{"compound": "rutile tin dioxide", "space_group": "P4_2/mnm", "system": "In substitutional on Sn, q = 0, S = 1/2, approximate Cs symmetry", "method": "r2SCAN on HSE06 geometries", "total spin population on the In atoms [electrons]": -0.01, "total spin population on the O atoms [electrons]": 1.03, "total spin population on the Sn atoms [electrons]": -0.03}